DFT results

According to PBEsol on r2SCAN geometries, vacancy-mediated Ca diffusion in MoSi2 in #139 (on Si's site, paired with a vacancy of Si, rich limits set by the pure elements or spontaneous vacancies, ignoring other compounds) (remark: the same calculation in r2SCAN missed its lab check; may not be converged with the cell's size; diffusion in real samples may be far faster) has an activation energy of diffusion with equilibrium vacancies, Mo-rich of 2.01 eV and an activation energy of diffusion with equilibrium vacancies, Si-rich of 2.91 eV. At the PBEsol on r2SCAN geometries level, Ti migration by the vacancy mechanism in Nb4N3 in I4/mmm (on Nb's site, paired with a vacancy of Nb, rich limits set by the pure elements or spontaneous vacancies, ignoring other compounds) (remark: the same calculation in r2SCAN missed its lab check; diffusion in real samples may be far faster) shows an activation energy of diffusion with equilibrium vacancies, Nb-rich of 5.81 eV and an activation energy of diffusion with equilibrium vacancies, N-rich of 3.77 eV.